Simulation summary

- sodium lithium fluoride NaLi2F3 (I4/mmm), +2% uniaxial strain parallel to [001]: rSCAN conduction-band effective mass 0.71 m0
- Ta2PAsS6 (Cm): PBE+D3(BJ) mass density 5.539 g/cm³, average nearest-neighbor distance 2.243 Å, cell length a 5.801 Å, cell parameter along the b axis 11.21 Å, unit cell dimension c 6.405 Å, conventional unit cell angle β 108.2 °
- Al5Co2MnPtNi (Pm), fixed Fe5Co2MnPtNi cell: r2SCAN (remark: doubtful) density of electronic states g(E) within roughly 0.2 eV on either side of the Fermi level 0.295 states/eV per atom, spin polarisation of the electronic states near the Fermi level -2.43 %, maximum atom-resolved spin moment 1.691 Bohr magnetons
- ordered NaBr0.25Cl0.75 (Pm-3m): revPBE+D3(BJ) volume per atom 22.9 Å³ per atom
- zincblende aluminum monophosphide (F-43m), fixed GaP cell: PBE0@PBE computed smallest direct gap 4.657 eV; vs experiment: unstrained AlP (zincblende, F-43m): smallest direct gap = 3.63 eV (at zone centre, extrapolated to 0 K)
- InAl5P3As3 (Cm): PET-MAD-S 1.6 (machine-learned potential) bulk modulus B0 70 GPa
- barium zirconium tin oxide Ba2ZrSnO6 (P4/mmm), -0.5% uniaxial strain parallel to [100]: SevenNet-l3i5+D3(BJ) (machine-learned potential) volume per atom 14.7 Å³ per atom
- ordered ZnS0.5Se0.5 (P-4m2): PBE bulk modulus B0 64 GPa
- gallium aluminum oxide GaAlO3 (Cm), (100)-plane biaxial strain: +1.5%: PBEsol strain energy Es 3.512 meV atom⁻¹, mean in-plane stress (negative in compression) 3.910 GPa
- 4H-Au (P63/mmc): PBEsol lowest Γ-point phonon frequency excluding acoustic modes (imaginary reported as negative) 28.89 cm^-1
- HfSi2N4 (Cc), under uniaxial strain of -3.6% in the [100] direction, other dimensions fixed: PBE conduction-band effective mass 0.52 m0
- lithium cobalt manganese oxide Li2CoMn3O8 (C2/m): r2SCAN net spin moment 0.71 μB per atom
- platinum cobalt nickel boride PtCo2NiB4 (Pm), (100)-plane biaxial strain: -1.5%: r2SCAN longest Ni–X distance (X = first-shell neighbor) 2.216 Å, (100) out-of-plane strain 1.633 %
- zirconium titanium niobium nitride ZrTiNbN3 (Imm2), (001)-plane biaxial strain: +0.8%: RPBE volume per atom 11.2 Å³ per atom
- yttrium silver silicide YAgSi (P-62m): PBEsol density of electronic states g(E) within roughly 0.2 eV on either side of the Fermi level 0.165 states/eV per atom, shear modulus (VRH average) 61.50 GPa, Young's modulus (Voigt–Reuss–Hill average) 153.4 GPa, elastic tensor component C11 168.8 GPa, elastic tensor component C12 57.50 GPa, elastic tensor component C13 71.82 GPa
- bismuth(III) iodide, 2D sheet: PBE lowest Γ-point phonon frequency excluding acoustic modes (imaginary reported as negative) 25.70 cm^-1